K2HTiF7 (P21/m), Cl substituting for F (site 2 of 5), 1 in 28 / DFT-HSE06 / unit-cell edge length a 6.193 angstrom / lattice constant b 6.030 angstrom / lattice parameter c 9.555 angstrom / average nearest-neighbor distance at the doped site 1.901 angstrom / change in cell volume per atom 3.708 %
rhombohedral C5Ta2Ti2W (R3m), neutral vacancy on the C sublattice (next to 3 Ta and 3 W), 40-site supercell, all Δμ = 0 relative to the elemental phases / DFT-r2SCAN / E_f -0.27 eV
BaLa2Se3 (P-3m1), (10-10) surface, 11.3 Å film / DFT-r2SCAN / mean density of states in a window of roughly ±0.2 eV centred on EF 0.590 states/eV per atom
orthorhombic As4La5S (Fmmm), Bi on the As site (site 1 of 2), substitution level 1/12 / DFT-HSE06 / ΔE_sub 1.58 eV
TiV3 (Fm-3m), Hf substituting for Ti, 1 in 8 / DFT-PBEsol / ΔE_sub 0.45 eV
tetragonal LaScZn2 (P4/mmm), neutral vacancy on the Sc sublattice, 32-site supercell, all Δμ = 0 relative to the elemental phases / DFT-HSE06 (remark: doubtful: it includes the strain energy of another functional's geometry) / E_f 2.09 eV
monoclinic Cu2HgSe2SiTe2 (C2), I on the Se site, substitution level 1/8 / DFT-r2SCAN / unit-cell edge length a 12.69 angstrom / lattice constant b 6.077 angstrom / lattice parameter c 6.056 angstrom / average distance from the dopant site to its 4 nearest neighbors 2.882 angstrom / change in cell volume per atom 2.819 %
CaAu2AgAl2 (P-3m1), (11-20) surface, 11.1 Å film / DFT-PBEsol / E_vac − EF 4.26 eV